Calculated properties

FeRh2Ge [I4/mmm], (100) surface, 5.9 Å film by HSE (remark: doubtful: it includes the strain energy of another functional's geometry) -> surface formation energy 1.9 J m⁻²
Mo9Ta2(001) slab [P-1, No. 2], d_slab = 13.6 Å by GGA-PBEsol -> surface formation energy 3.7 J m⁻²
WN(110) slab [Pm-3m, No. 221], d_slab = 3.9 Å by r²SCAN -> surface formation energy 3.9 J m⁻²
MoV2Ti(110) slab [F-43m, No. 216], d_slab = 8.6 Å by PET-OMat-S (machine-learned potential) -> surface formation energy 2.0 J m⁻²
CoRhMnSi(110) slab [F-43m, No. 216], d_slab = 4.1 Å by GGA-PBEsol -> surface formation energy 2.1 J m⁻²
Cu2AgSrSb2(10-10) slab [P-3m1, No. 164], d_slab = 3.8 Å by HISS (remark: doubtful: it includes the strain energy of another functional's geometry) -> surface formation energy 0.8 J m⁻²
AuRbBr4(001) slab [P21/c, No. 14], d_slab = 13.1 Å by r²SCAN -> surface formation energy 0.1 J m⁻²
FeOsBaO6(11-20) slab [P312, No. 149], d_slab = 7.6 Å by r²SCAN (remark: doubtful: the reference from which the result counts may be unsound) -> surface formation energy 0.3 J m⁻²